{"compound": "Mg2Zn2STe3", "space_group": "Pm", "system": "neutral Mg vacancy (next to 4 Te), 32-atom cell", "method": "DFT (LDA)", "remark": "doubtful: the moment doesn't fit the electron count, so bands are partly filled on this k-mesh", "total magnetic moment per cell [μ_B]": 1.033, "maximum site-projected spin moment [μ_B]": 0.221}